Calculated properties

According to rev-vdW-DF2, the dissociation of Ru(CO)2* into Ru(CO)* and CO* on the Ru(0001) surface precovered with CO at 7.9 nm⁻² (1.02 nm² of surface per periodic cell) (remark: this method missed its lab check on clean surfaces' barriers; the barrier may be too high, as the path starts above the reactants' lowest state) has a TS energy shift, covered minus clean surface, gas-referenced of 1.52 eV.
At the RPBE//rev-vdW-DF2 level, MoF6* → MoF5* + F* on Mo(110) precovered with 10.7 NH/nm² (1.12 nm² of surface per periodic cell) (remark: DFT didn't follow the whole path; the clean surface's value is doubtful; it binds differently on the clean surface) shows a TS energy shift, covered minus clean surface, gas-referenced of 1.39 eV.